WMo [Cmme], +3% (100) biaxial strain by PBEsol -> calculated band gap 0.0 eV
GeSi3 [P3m1] by r2SCAN -> a 3.866 Å, c-axis length 12.79 Å, mass per unit volume 3.149 g/cm^3, average nearest-neighbour interatomic distance 2.371 Å
Pb3CdS4 [R-3m], +3% biaxial strain in the (0001) plane, other dimensions held by PBE -> calculated lowest direct band-gap energy E<sub>dir</sub> 0.748 eV
CdZn3O4 [Amm2] by PBEsol -> average volume per atom 13 Å³/atom